Computed values

Task: estimate the r2SCAN+D3(BJ)-ATM result for monoclinic MgBe₂ZnSeS₃ (Cm, monoclinic).
Answer: electron effective mass m* 0.43 m0

Task: estimate the r2SCAN+SOC result for cubic LaPdSb (F4̄3m, cubic).
Answer: electron effective mass m* 0.47 m0

Q: What does TASK give for cubic BaZrF₆ (Fm3̄m, cubic) (remark: doubtful)?
A: The electron effective mass m* is 4.42 m0.

Q: What does DFT-PBEsol give for rhombohedral Ga₃AlN₃P (R3m, rhombohedral) (remark: doubtful: the gap is so narrow that the bands may be inverted)?
A: The electron effective mass m* is 0.22 m0.

Q: What does r2SCAN+rVV10 give for CsBeAs (P4/nmm)?
A: The electron effective mass m* is 0.45 m0.

Q: What does r2SCAN+D4 give for hexagonal Ca₃BSbO₃ (P6₃/mmc, hexagonal)?
A: The electron effective mass m* is 0.71 m0.

Q: What does DFT-PBEsol give for orthorhombic Rb₃AgO₂ (Ibam, orthorhombic)?
A: The electron effective mass m* is 0.64 m0.

Task: estimate the r2SCAN+D3(BJ) result for orthorhombic LaIBr₂ (Cmc2₁, orthorhombic).
Answer: electron effective mass m* 2.07 m0

Task: estimate the TASK result for trigonal KPbIrH₆ (P3m1, trigonal).
Answer: electron effective mass m* 0.72 m0

Q: What does DFT (LDA) give for cubic LiTiRuSb (F4̄3m, cubic)?
A: The electron effective mass m* is 0.81 m0.

Q: What does WC give for orthorhombic RbKCl₂F₂ (Cmcm, orthorhombic)?
A: The electron effective mass m* is 1.54 m0.

Task: estimate the DFT (r2SCAN) result for triclinic LiGaGeSeS₃ (P1, triclinic).
Answer: electron effective mass m* 0.96 m0

Q: What does r2SCAN+rVV10 give for monoclinic WMo₂SSe₅ (Cm, monoclinic) (remark: doubtful)?
A: The electron effective mass m* is 0.62 m0.

Task: estimate the DFT (r2SCAN) result for Zr3TiN4O2 (Cm) (remark: doubtful).
Answer: electron effective mass m* 1.07 m0

Q: What does DFT-PBEsol give for rhombohedral Be₂Hg₂Zn₃Te₇ (R3m, rhombohedral)?
A: The electron effective mass m* is 0.07 m0.

Q: What does TM give for rhombohedral Ag₂TeBr₆ (R3̄, rhombohedral) (remark: doubtful)?
A: The electron effective mass m* is 0.90 m0.